Simulation summary

Compound  Case  Method  Result
the product complex of the gas-phase protolysis HfH2Cl2 + H2 → HfH3Cl + HCl  singlet  ωB97X-D3(BJ)  H–Cl distance (bond formed in the reaction) 1.29 Å; bond order (Mayer) of the H–Cl bond formed on going from reactants to products 0.95
the transition state of the gas-phase protolysis RuCl2(CO)3 + CH3OH → Ru(CH3O)Cl(CO)3 + HCl  singlet path  ωB97X-V  H···Cl separation in the nascent bond 1.30 Å; Mayer bond index for the forming H-Cl bond 0.91